Simulation summary

CdLi2SiTe4 [I-42m, No. 121]
functional: AM05
lowest optical phonon frequency at Γ (imaginary shown as negative): 41.06 1/cm

Nb2MoRu4Ag [P4/mmm], -1% biaxial strain in the (001) plane
functional: rMS-RPBEl
DOS within ~0.2 eV of EF: 0.809 states/eV per atom
strain energy Es: 0.218 meV atom⁻¹
mean biaxial stress (tension positive): -0.339 GPa

MnTiF6 [P-1, No. 2], -1% biaxial strain in the (010) plane
functional: BLYP
remark: doubtful
orientationally averaged effective hole mass (harmonic average): 1.726 m₀

Na2LiSbSe4 [I-4], on the lattice of Na2LiPSe4
functional: WC
me*: 0.66 m₀

RbMg4Sb3 [P4/mmm, No. 123], -0.5% uniaxial strain along [001]
functional: DFT (PBEsol)
volume: 30.3 Å³ per atom

Hf5TiC2N4 [C2/m, No. 12], +1.5% biaxial strain in the (001) plane
functional: DFT (PBEsol)
volume: 11.6 Å³ per atom

Ti3PtS8 [P-3m1, No. 164], on the lattice of Hf3PtS8
functional: vdW-DF2
orientationally averaged effective hole mass (harmonic average): 1.222 m₀

BaIn [Cmcm, No. 63]
functional: HSE06 hybrid DFT
remark: doubtful: it relaxed to a cell whose proportions differ from the given one's by over 8%
computed band gap: 0.00 eV

Sn4CdSe2Te3 [R3m, No. 160], on the lattice of Pb4CdSe2Te3
functional: WC
computed band gap: 0.45 eV

Ni2Al3 [I4/mmm, No. 139], +1.2% uniaxial strain along [100]
functional: N12
DOS within ~0.2 eV of EF: 0.252 states/eV per atom
strain energy Es: 0.708 meV atom⁻¹
uniaxial stress (+ tensile, − compressive): 1.636 GPa

Be2Ge [Fm-3m, No. 225]
functional: DFT (PBEsol)
DOS within ~0.2 eV of EF: 0.092 states/eV per atom
modulus of rigidity (Hill average): 53.64 GPa
modulus of elasticity (Hill average): 136.0 GPa
elastic modulus C11: 142.2 GPa
elastic modulus C12: 75.11 GPa
elastic modulus C44: 73.52 GPa

ScAuAg [I4mm, No. 107]
functional: HSE06 hybrid DFT
volume: 18.5 Å³ per atom

CoMn [P4/mmm, No. 123]
functional: HSE06 hybrid DFT
computed band gap: 0.00 eV

Ti2Rh2ZnGa [C2/m, No. 12]
functional: WC
DOS within ~0.2 eV of EF: 0.603 states/eV per atom

Hf2S3Se [Fmm2], at 12 GPa
functional: r²SCAN+D3(BJ)
cell length a: 5.907 Å
lattice parameter c: 7.795 Å
D_calc: 8.841 g/cm^3
average nearest-neighbor distance: 2.494 Å
average nearest-neighbor distance at the 10-coordinate Hf site: 2.705 Å

Mg3BN3 [P4/mmm, No. 123]
functional: HSE06 hybrid DFT
computed band gap: 1.32 eV

C10H24Cu2N4O8 [P-1, No. 2], at 8 GPa
functional: r²SCAN+D3(BJ)
remark: not the ground state; doubtful: two programs disagree under rVV10
orientationally averaged effective hole mass (harmonic average): 3.064 m₀
largest atomic spin magnetic moment: 0.644 μ_B

HfTiF6 [Fm-3m, No. 225]
functional: r2SCAN meta-GGA
magnetization M: 0.25 μ_B/atom

Hf8Ir4As3P [Cm, No. 8], on the lattice of Hf8Ni4As3P
functional: HSE06 hybrid DFT
computed band gap: 0.00 eV

SrCaO4 [C2/m, No. 12]
functional: SCAN
computed minimum direct energy gap: 2.887 eV

Ta2WSiC4 [P3m1]
functional: r2SCAN meta-GGA
volume: 12.9 Å³ per atom

Y3Ta2N5O2 [I4/mmm]
functional: SCAN
remark: doubtful: it includes the strain energy of another functional's geometry
heat of formation: -2.07 eV/atom

CoIn4Cu5 [P3m1, No. 156]
functional: LAK
DOS within ~0.2 eV of EF: 0.386 states/eV per atom
largest atomic spin magnetic moment: 1.884 μ_B

PbCd4S5 [I4/mmm]
functional: r²SCAN+rVV10
remark: doubtful: it includes the strain energy of another functional's geometry
heat of formation: -0.73 eV/atom